Task: estimate the HSE06 result for a slab cut parallel to the (100) plane of Ga2Pt2Ba (approximately 9 Å thick, with Sn on the outermost Ga sites).
Answer: calculated electronic band gap 0.00 eV